Q: What does transition-state theory on r2SCAN+rVV10 give for the reaction C5H13O2Si* + H2 → C5H14O2Si + H* at a full inhibitor layer of trimethoxy(propyl)silane (bound by Si(nPr)(OMe)3 + H* → SiC5H13O2* + CH4O; 1.8 per nm²) on TiN(111) + 1 ML O (next-layer N sites) + 1/3 ML H (on O) (1.62 nm² surface unit cell, gas-phase pressure of 10 Pa) (remark: this method missed its lab check on layers' densities and losses; a lower path may exist; with estimated vibrations)?
A: The log10 of the net rate per site in s⁻¹ at 150 °C, ignoring competing reactions is -31.7, the log10 of the net rate per site in s⁻¹ at 250 °C, ignoring competing reactions is -25.1, the log10 of the net rate per site in s⁻¹ at 350 °C, ignoring competing reactions is -20.7 and the log10 of the net rate per site in s⁻¹ at 450 °C, ignoring competing reactions is -17.5.

Task: estimate the transition-state theory on r2SCAN+rVV10 result for bis(ethylcyclopentadienyl)ruthenium adsorbed on a full inhibitor layer of aniline (bound by aniline + OH* → C6H6N* + H2O; 4.6 per nm²) on hydroxylated m-HfO$_{2}$($\bar{1}$11) (2.3 terminal OH/nm², 2.3 bridging OH/nm²) (surface cell area 1.31 nm²) (remark: not checked against measurements; with estimated vibrations).
Answer: log10(k$_{des}$/s⁻¹) for molecular desorption at 150 °C 12.1

Q: What does ωB97M-V//r2SCAN+rVV10 give for the reaction O-H* + Hf(MeCp)2Me(OMe) → O-Hf(MeCp)2Me* + MeOH (Hf(MeCp)2Me(OMe) = methoxo(methyl)bis(methylcyclopentadienyl)hafnium) on (101) surface of α-cristobalite SiO$_{2}$ with 4.9 single Si-OH groups per nm² (surface cell area 1.63 nm²) (remark: not checked against measurements)?
A: The ΔE$_{rxn}$ (separated reactants → adsorbed products) is -1.63 eV, the E(separated products) − E(separated reactants) is -0.90 eV and the byproduct desorption energy, E$_{des}$ is 0.73 eV.

Q: What does transition-state theory on r2SCAN+rVV10 give for the reaction MoO2Br2 → MoO2Br* + Br* at a full inhibitor layer of bis(dimethylamino)dimethylsilane (bound by SiMe2(NMe2)2 → SiC4H12N* + C2H6N*; 1.3 per nm²) on clean (110) facet of W (1.48 nm² surface unit cell, gas-phase pressure of 10 Pa) (remark: not checked against measurements; a lower path may exist; from a constrained structure, not a true saddle; the inhibitors move aside, over an unknown barrier; the top may be a constrained point on the way into the layer; with estimated vibrations)?
A: The log₁₀ of the Arrhenius prefactor for the surface reaction starting from the adsorbed state, in s⁻¹, at 400 °C is 14.3 and the log k (base 10, k in s⁻¹) for the surface reaction from the adsorbed state at 400 °C is 7.4.

Task: estimate the rev-vdW-DF2//r2SCAN+rVV10 result for the reaction Ru(tmm)(CO)3 → C7H5O3Ru* + H* (by C-H scission; Ru(tmm)(CO)3 = tricarbonyl(trimethylenemethane)ruthenium) at a full inhibitor layer of benzoic acid (bound by PhCOOH → C7H5O2* + ½ H2; 1.9 per nm²) on clean (0001) facet of Ru (surface cell area 1.57 nm²) (remark: not checked against measurements; the inhibitors move aside, over an unknown barrier).
Answer: transition-state energy relative to the separated reactants 1.43 eV, ΔE$_{TS}$, inhibited minus uninhibited surface, each at its best site 4.46 eV and ΔE$_{rxn}$ (separated reactants → adsorbed products) 1.14 eV